ZnC2N3 (#12); r2SCAN+rVV10; net magnetization 0.00 μB per atom
LiAuO2H2 (#72); r2SCAN+D4; net magnetization 0.00 μB per atom